Simulation summary

| formula | symmetry | system | method | remark | E_surf [J/m²] | measured |
|---|---|---|---|---|---|---|
| Cu | Fm-3m | (001) surface, 10.9 Å film | PBE | - | 1.4 | Cu (Fm-3m): mean surface energy 1.7 J/m² (approximate, solid-vapour) |
| L10 NiCo | - | (1 1 0) surface, t_film = 3.4 Å | LDA | - | 3.4 | - |
| Nb2TaCN2 | Imm2, no. 44 | (0 1 0) surface, t_film = 8.8 Å | r2SCAN | - | 1.5 | - |
| Cr2WSi6 | C222, no. 21 | (0 0 1) surface, t_film = 12.8 Å | PBEsol | doubtful | 2.1 | - |
| Hg2CdS3 | P3m1, no. 156 | (11-20) surface, t_film = 8.5 Å | AM05 | doubtful: it includes the strain energy of another functional's geometry | 0.2 | - |
| L10 CoPt | P4/mmm | (101) surface, 13.1 Å film | PBEsol | doubtful: it includes the strain energy of another functional's geometry | 2.1 | - |
| FeTaN2 | P-6m2 | (11-20) surface, 5.9 Å film | PBE | - | 1.4 | - |
| Ru2TaScSi2 | Pmn21, no. 31 | (1 0 0) surface, t_film = 6.0 Å | PET-OMat-S (machine-learned potential) | - | 2.3 | - |
| γ-CuTi | P4/nmm, no. 129 | (1 0 0) surface, t_film = 7.8 Å | EAM (force field) | - | 1.7 | - |
| zinc-blende boron phosphide | - | (1 1 0) surface, t_film = 8.0 Å | LAK | doubtful: it includes the strain energy of another functional's geometry | 2.1 | - |
| Pd2GeSi | P21 | (100) surface, 14.8 Å film | PBEsol | - | 0.8 | - |
| zinc-blende scandium nitride | F-43m, no. 216 | (1 1 0) surface, t_film = 5.1 Å | PET-OMat-S (machine-learned potential) | - | 1.5 | - |
| MnP-type chromium phosphide | Pnma, no. 62 | (0 1 0) surface, t_film = 4.5 Å | PBE | doubtful: it includes the strain energy of another functional's geometry | 2.1 | - |
| thorium digermanide (ThGe2) | Cmcm, no. 63 | (0 0 1) surface, t_film = 6.0 Å | r2SCAN | - | 1.1 | - |
| tellurium (Te) | P3121, no. 152 | (0001) surface, t_film = 8.0 Å | PBE | doubtful: it includes the strain energy of another functional's geometry | 0.6 | - |
| AlIn2Sb2As | Imm2, no. 44 | (0 1 0) surface, t_film = 13.3 Å | MACE-MPA-0 (machine-learned potential) | - | 0.4 | - |
| rhombohedral aluminum carbide | - | (11-20) surface, t_film = 5.0 Å | rev-vdW-DF2 | doubtful: it includes the strain energy of another functional's geometry | 2.2 | - |
| CdZn4S5 | R3m | (11-20) surface, 3.8 Å film | PET-MAD-S 1.6 (machine-learned potential) | - | 0.4 | - |
| CdSe | Fm-3m | (001) surface, 17.2 Å film | LDA | doubtful: it includes the strain energy of another functional's geometry | 0.4 | - |
| indium antimonide (InSb) | Pmmn, no. 59 | (0 1 0) surface, t_film = 9.0 Å | PET-OMat-S (machine-learned potential) | - | 0.3 | - |
| RbYS2 | R-3m | (11-20) surface, 4.1 Å film | PBE | - | 0.4 | - |
| MoWTa | Fmm2, no. 42 | (1 0 0) surface, t_film = 8.0 Å | PBE | - | 3.5 | - |
| ZnCaO2 | R-3m, no. 166 | (11-20) surface, t_film = 6.4 Å | rigid-ion Morse (force field) | - | 1.3 | - |
| wurtzite gallium phosphide | P63mc, no. 186 | (11-20) surface, t_film = 3.8 Å | PBEsol | - | 0.7 | GaP (F-43m): surface energy 2.6 J/m² (single crystal, (100) face, indentation bend fracture) |